Computed values

Compound & Space group & measured & Functional & Bulk modulus [GPa] \\
\hline
Ca$_{4}$Ag$_{3}$Zn & Pmm2, no. 25 & - & r2SCAN & 37 \\
RbCaScCl$_{6}$ & P$\bar{3}$1c, no. 163 & - & r²SCAN+rVV10 & 16 \\
Cs$_{2}$VF$_{6}$ & Immm, no. 71 & - & r²SCAN+U & 18 \\
Ba$_{4}$Ta$_{2}$O$_{9}$ & P6$_{3}$/m, no. 176 & - & r2SCAN & 82 \\
MgGa$_{2}$Se$_{4}$ & P$\bar{4}$2m, no. 111 & - & r²SCAN+rVV10 & 45 \\
Mg4Ag2ZnGa2 & P-1 & - & r2SCAN & 60 \\
Li$_{2}$Mn$_{3}$GaO$_{8}$ & C2/m, no. 12 & - & r²SCAN+U & 137 \\
WRu$_{3}$ & I4/mmm, no. 139 & - & r2SCAN & 333 \\
ScPdAgAl & F$\bar{4}$3m, no. 216 & - & r2SCAN & 122 \\
CuInSe2 & I-42m & CuInSe2 (I-42d): bulk modulus = 75 GPa & r²SCAN+rVV10 & 27 \\
AuSbS$_{3}$ & P2$_{1}$/c, no. 14 & - & r²SCAN+rVV10 & 18 \\
Hf$_{2}$MnPd & P4/mmm, no. 123 & - & r2SCAN & 170 \\
K$_{2}$LiVO$_{4}$ & C2/m, no. 12 & - & r2SCAN & 41 \\
Y2SiS5 & P21/c & - & r2SCAN & 69 \\
NiTeO4 & Imma & - & r²SCAN+U & 84 \\
Ir$_{2}$HfAl & P4/mmm, no. 123 & - & r2SCAN & 236 \\